Simulation summary

Task: estimate the r2SCAN+D3(BJ) result for MoSe<sub>8</sub>TiW<sub>2</sub> (Pmm2, No. 25) (+2% isotropic strain within the (010) plane).
Answer: lattice constant a 3.396 Å, lattice constant b 12.79 Å, lattice constant c 5.929 Å, density 7.375 g/cm³, mean distance to the nearest neighbour 2.543 Å and shortest distance from W to its first shell of neighbours 2.533 Å